SiO2 on the polar faces of 4H-SiC (model 4), Si atom (bonded to 4 O at 1.61 to 1.64 Å; 4.2 Å from the defect's centre; 2.5 Å into the amorphous SiO2 from the interface at the Si face (0001) of 4H-SiC) at a regular C-C bond with added F (charge +1; 0.2 Å into the 4H-SiC from the interface at the Si face (0001) of 4H-SiC) in a stack by HSE06 ΔSCF (remark: atoms' shifts narrowly missed their lab check; one small model of the interface; the passivant doesn't stay bonded at the defect; a bond of the stack has broken; the named bond stays whole, and another breaks; the frozen core made Si's shifts 12% too large in test molecules) → Si 2p chemical shift relative to the same atom in the absence of the defect 0.29 eV
Si(110)–SiO2 interface, Si atom (bonded to 1 O at 1.66 Å and 3 Si at 2.35 to 2.39 Å; 5.2 Å from the defect's centre; 1.0 Å into the Si from the interface) at interstitial H (charge -1; 1.3 Å into the amorphous SiO2 from the interface) in a stack by HSE06 ΔSCF (remark: atoms' shifts narrowly missed their lab check; one small model of the interface; the frozen core made Si's shifts 12% too large in test molecules) → Si 2p chemical shift relative to the same atom in the absence of the defect -0.25 eV